Computed values

## TaFeAs in Pnma
DFT (r2SCAN) results
number of electrons in occupied 4p states per As atom: 3.6
band center ε_4p − EF of occupied As states: -5.78 eV

## Tl4OBrF in P2_1/m
r2SCAN+rVV10 results
dNN(Tl–O): 2.31 Å
dNN(Tl–F): 2.48 Å
dNN(Tl–Br): 3.20 Å

## hexagonal perovskite Ba3ZnIr2O9
hybrid DFT (HSE06) results
computed VBM–CBM gap: 1.01 eV

## indium arsenate (InAsO4) in Cmcm
DFT (r2SCAN) results
electron effective mass along [100]: 0.28 mₑ
electron effective mass along b: 0.31 mₑ
electron mass parallel to the c-axis: 0.35 mₑ

## CuPtRhS4 in Imma
DFT (r2SCAN) results
number of electrons in occupied 3p states per S atom: 4.5
occupied S 3p band center relative to the valence band maximum: -4.00 eV

## RbLiMgO2 in C2/m
DFT (r2SCAN) results
hole effective mass at 11° from the normal to the ab plane: 4.0 mₑ
hole effective mass at 11 degrees from the crystallographic a direction: 7.3 mₑ
b-axis hole mass mh,b: 8.6 mₑ

## K3PaTe4 in Cmmm
r2SCAN+SOC results
valence-band spin-splitting energy: 0.00 meV
valence-band spin-splitting constant: 0.00 eV Å
CB spin splitting: 0.00 meV
conduction band spin splitting parameter αc: 0.00 eV Å

## silver copper sulfide (AgCuS) in Fddd
DFT (r2SCAN) results
ΔHf: -0.14 eV atom⁻¹

## Sc2Ni2Zn in Immm
DFT (r2SCAN) results
interband contribution to ε2 at 0.5 eV: 57
interband contribution to ε2 at 0.75 eV: 41
interband contribution to ε2 at 1 eV: 30
interband contribution to ε2 at 1.25 eV: 25
interband contribution to ε2 at 1.5 eV: 22
interband contribution to ε2 at 2 eV: 18

## C10H7N5O2 in Cc
r2SCAN+rVV10 results
Pugh ratio (K/G): 2.15
longitudinal wave speed cL: 3.75 km s⁻¹
sound velocity vT (shear mode): 2.01 km s⁻¹
mean acoustic wave velocity: 2.25 km s⁻¹
characteristic Debye temperature Θ: 309 K
lower limit of lattice thermal conductivity: 0.93 W/mK

## Hf2PdPt in Amm2
DFT (r2SCAN) results
principal EFG component Vzz at the Pd site: 11.8 ×10²¹ V/m²
EFG asymmetry parameter η at the Pd site: 0.42
magnitude of CQ(Pd): 188 MHz
highest zero-field quadrupole resonance frequency of the Pd nuclei: 54.5 MHz

## ScBC in Immm
DFT (r2SCAN) results
Sc 3d contribution to N(EF) in states per eV per Sc atom: 0.21
B 2p contribution to N(EF) in states per eV per B atom: 0.035
C 2p contribution to N(EF) in states per eV per C atom: 0.054

## TiVMoZn in P4mm
DFT (r2SCAN) results
ΔHf: -0.14 eV atom⁻¹

## Pu2Rh3Si in R-3m
DFT (r2SCAN) results
electronic density of states N(EF) with SO coupling: 0.75 per eV per atom

## MnH2I5 in P1
r2SCAN+U+rVV10 results
dNN(H–I): 1.72 Å
dNN(Mn–I): 2.74 Å

## Sc6Pt2Ga in Immm
DFT (r2SCAN) results
CIE L*: 78
CIELAB a* (+ red, − green): 0.00
CIELAB b*: 6
CIELAB chroma C*: 6